Computed values

Crystal, Space group, System, Theory, Calculated energy band gap [eV], measured
CoPd4Al5, P4/mmm, -, PBEsol+DMFT, 0.00, -
Cl₄Os, "Cmmm, orthorhombic", -1% biaxial strain in the (001) plane, evGW@r2SCAN, 2.92, -
ilmenite-type O₃TiZn, "R-3, rhombohedral", "+3% biaxial strain in the (0001) plane, other dimensions held", HSEsol, 4.67, unstrained O3TiZn (R-3): band gap 3.06 eV
CTe₂, "P4₂/mnm, tetragonal", at 2 GPa, vdW-DF3-opt1, 0.00, -
Ca2TiGeO6, I4/m, -, DFT-HSE06, 4.65, -
Ca₃LaSe₄, "Cmmm, orthorhombic", -, MS-B86bl, 0.00, -
Bi₂S₄Sb, "Imma, orthorhombic", -, DFT-HSE06, 0.00, -
Cs₃Na₃P₂, "P3m1, trigonal", -, SCAN, 0.00, -
GaMg₂O₆V, "R3, rhombohedral", -, evGW0@r2SCAN, 4.43, -
Bi₄SSe₇, "Cm, monoclinic", -, HSE06+D3(BJ), 1.31, -
Hf₃NNb, "Pm-3m, cubic", -, TM, 0.00, -
Ba₂Cu₃FeGa₁₀, "Cm, monoclinic", at 2.5 GPa, DFT-HSE06, 0.00, -